Calculated properties

1. 4H-SiC, substitutional Mo impurity at the Si site, 4H structure, k site of the Si sublattice, defect charge +2, 1e20 defects per cm³, phonon-carrier scattering excluded, isotropic average: r2SCAN + T-matrix and Boltzmann transport (remark: this method missed its lab check on dopants that give free carriers; the defect's scattering is probably a little low) κ_L (300 K, defect IFC perturbation only) 280 W/(m·K)